DFT results

crystal & symmetry & functional & result \\
\hline
AgCuP₄ & P1̄, No. 2 & r2SCAN & bulk modulus 84 GPa \\
Cs2SrGeO4 & P21/m & DD-r²SCANH with spin-orbit coupling & excess of the least direct gap over the band gap by DD-r2SCANH 0.00 eV \\